Computed values

Crystal  System  Functional  Remark  Energy relative to N on the surface [eV]
Si-terminated tetragonal WSi2(112) with subsurface interstitial N  4 N adatoms per cell (4.8 nm⁻²), the most weakly bound one moved to its preferred site between 2.15 and 4.3 Å deep while the rest remain adsorbed  r2SCAN+rVV10 on rescaled rev-vdW-DF2 geometries  the same calculation in rev-vdW-DF2 missed its lab check on pure metals  3.35
subsurface interstitial N under the Mo(100) surface  the most weakly bound atom of an adsorbed layer of 10.1 N atoms/nm² (8 per cell), with the others left on the surface, most stable site 2.15 to 4.3 Å deep  r2SCAN+rVV10 on rescaled rev-vdW-DF2 geometries  the same calculation in rev-vdW-DF2 missed its lab check on pure metals  2.33
subsurface interstitial N under the Mo/Si-terminated tetragonal MoSi2(110) surface  the most weakly bound atom of an adsorbed layer of 5.6 N atoms/nm² (3 per cell), with the others left on the surface, most stable site 2.15 to 4.3 Å deep  r2SCAN+rVV10 on rescaled rev-vdW-DF2 geometries  the same calculation in rev-vdW-DF2 missed its lab check on pure metals  3.06
subsurface interstitial N under the Co/Si-terminated CoSi(100) surface  the most weakly bound atom of an adsorbed layer of 5.1 N atoms/nm² (4 per cell), with the others left on the surface, most stable site up to 2.15 Å deep  RPBE on rescaled rev-vdW-DF2 geometries  the same calculation in rev-vdW-DF2 missed its lab check on pure metals; magnetic, but relaxed without spin; reference state: metastable, as a structure with two adatoms bonded lies lower  0.46